Computed values

PBEsol on HSE06 geometries gives interstitial H (charge -1; 0.5 Å into the amorphous SiO2 from the interface; nearest its centre are H at 0.0 Å, Si at 1.5 Å and O at 2.3 Å) in a stack of SiO2/Si(111) interface (remark: atoms' shifts narrowly missed their lab check; one small model of the interface) an initial-state contribution to the defect-induced O 1s binding-energy shift ΔEB of an individual atom 3.6 Å from the defect center (algebraically lower of 2 distinct shifts at that distance) of -0.47 eV, a defect-induced initial-state O 1s binding-energy shift for one atom 3.6 Å from the defect center (higher-valued of 2 site types at that distance) of -0.33 eV and a defect-induced initial-state Si 2p CLS of a single atom at 3.6 Å from the centre of the defect of -0.34 eV. PBEsol on HSE06 geometries predicts that an O vacancy (charge +2; 1.7 Å into the amorphous SiO2 from the interface; nearest its centre are O at 2.6 Å, O at 2.6 Å and Si at 2.8 Å) in a stack of amorphous Al2O3 on amorphous SiO2 (remark: atoms' shifts narrowly missed their lab check; one small model of the interface; atoms move off their sites; not converged with the cell's size) has a defect-induced initial-state O 1s CLS of a single atom at 2.9 Å from the centre of the defect of 0.69 eV, a defect-induced initial-state Si 2p CLS of a single atom at 2.9 Å from the centre of the defect of 1.87 eV, a defect-induced initial-state O 1s binding-energy shift averaged over 2 atoms 3.0 Å from the defect center of 1.48 eV, a defect-induced initial-state Si 2p CLS of a single atom at 3.3 Å from the centre of the defect of 0.74 eV, a defect-induced initial-state O 1s CLS of a single atom at 3.4 Å from the centre of the defect of 0.54 eV and a defect-induced initial-state Si 2p CLS of a single atom at 3.5 Å from the centre of the defect of 1.07 eV. PBEsol on HSE06 geometries predicts that interstitial H (charge +1; 4.6 Å into the amorphous HfO2 from the interface; nearest its centre are H at 0.0 Å, O at 1.0 Å and O at 2.1 Å) in a stack of amorphous HfO2 on amorphous SiO2 (remark: atoms' shifts narrowly missed their lab check; one small model of the interface) has a defect-induced initial-state O 1s CLS of a single atom at 3.3 Å from the centre of the defect of 0.19 eV, a defect-induced initial-state O 1s CLS of a single atom at 3.4 Å from the centre of the defect of 0.08 eV and a defect-induced initial-state O 1s CLS of a single atom at 3.5 Å from the centre of the defect of 0.32 eV. PBEsol on HSE06 geometries gives interstitial C (charge +2; 1.9 Å into the amorphous SiO2 from the interface at the C face (000-1) of 4H-SiC; nearest its centre are C at 0.0 Å, O at 1.3 Å and O at 1.3 Å) in a stack of 4H-SiC slab with SiO2-covered polar surfaces (remark: atoms' shifts narrowly missed their lab check; one small model of the interface) a defect-induced initial-state O 1s CLS of a single atom at 2.8 Å from the centre of the defect of 1.53 eV, a defect-induced initial-state C 1s CLS of a single atom at 2.9 Å from the centre of the defect of 1.88 eV, a defect-induced initial-state C 1s CLS of a single atom at 3.0 Å from the centre of the defect of 1.13 eV, a defect-induced initial-state Si 2p CLS of a single atom at 3.3 Å from the centre of the defect of 1.29 eV, a defect-induced initial-state C 1s CLS of a single atom at 3.5 Å from the centre of the defect of 1.34 eV and an initial-state contribution to the defect-induced O 1s binding-energy shift ΔEB of an individual atom 3.5 Å from the defect center (algebraically lower of 2 distinct shifts at that distance) of 1.30 eV. PBEsol on r2SCAN geometries gives an O vacancy (2.0 Å into the monoclinic HfO2(010) from the electrode's outer plane; nearest its centre are O at 0.1 Å, Hf at 1.9 Å and Ti at 2.0 Å) in a stack of monoclinic HfO2(010) between TiN(001) electrodes with 3.7 more O per nm² (remark: atoms' shifts narrowly missed their lab check; one small model of the interface; includes a wider rearrangement of the stack; atoms move off their sites; the defect has rebonded away from its first site) a defect-induced initial-state O 1s CLS of a single atom at 0.1 Å from the centre of the defect of -0.16 eV, a defect-induced initial-state Hf 4f CLS of a single atom at 1.9 Å from the centre of the defect of 0.00 eV, a defect-induced initial-state Ti 2p CLS of a single atom at 2.0 Å from the centre of the defect of -0.23 eV, a defect-induced initial-state Hf 4f CLS of a single atom at 2.0 Å from the centre of the defect of -0.30 eV, a defect-induced initial-state O 1s CLS of a single atom at 2.6 Å from the centre of the defect of 0.20 eV and a defect-induced initial-state N 1s CLS of a single atom at 2.7 Å from the centre of the defect of 0.19 eV. PBEsol on r2SCAN geometries gives Al on Hf's site (3.0 Å into the monoclinic HfO2(010) from the electrode's outer plane; nearest its centre are Al at 0.0 Å, O at 1.9 Å and O at 1.9 Å) in a stack of sandwich of m-phase HfO2(010) between tungsten (110) slabs (oxygen content raised by 5.6 atoms per nm²) (remark: atoms' shifts narrowly missed their lab check; one small model of the interface) a defect-induced O 1s XPS binding energy shift in the initial-state approximation for an atom located 1.9 Å from the center of the defect, ranked 3rd of the 3 types there in descending order of value of -0.31 eV, a defect-induced O 1s XPS binding energy shift in the initial-state approximation for an atom located 1.9 Å from the center of the defect, ranked 2nd of the 3 types there in descending order of value of -0.24 eV, a change in O 1s binding energy on introducing the defect (initial-state model, single-atom value, highest among 3 kinds of site 1.9 Å from the defect centre) of -0.15 eV, an initial-state contribution to the defect-induced O 1s binding-energy shift ΔEB of an individual atom 2.0 Å from the defect center (algebraically lower of 2 distinct shifts at that distance) of -0.35 eV, a defect-induced ΔEB(O 1s) (initial state, averaged over 2 atoms 2.0 Å from the defect center, higher of 2 distinct values there) of -0.15 eV and a defect-induced initial-state Hf 4f binding-energy shift averaged over 2 atoms 3.2 Å from the defect center of 0.05 eV. PBEsol on HSE06 geometries gives an O vacancy (charge 0; 3.0 Å into the amorphous SiO2 from the interface; nearest its centre are Si at 1.3 Å, Si at 1.4 Å and O at 2.4 Å) in a stack of SiO2/Si0.75Ge0.25(001) strained to Si (remark: atoms' shifts narrowly missed their lab check; one small model of the interface; the alloy is an ordered stand-in) a defect-induced initial-state O 1s CLS of a single atom at 3.4 Å from the centre of the defect of 0.03 eV, a defect-induced initial-state Si 2p CLS of a single atom at 3.6 Å from the centre of the defect of -0.01 eV, a defect-induced initial-state O 1s binding-energy shift averaged over 2 atoms 3.6 Å from the defect center of -0.03 eV, a defect-induced initial-state Si 2p CLS of a single atom at 3.7 Å from the centre of the defect of 0.04 eV, a defect-induced initial-state Si 2p CLS of a single atom at 3.9 Å from the centre of the defect of 0.08 eV and a defect-induced initial-state Si 2p CLS of a single atom at 4.0 Å from the centre of the defect of 0.01 eV.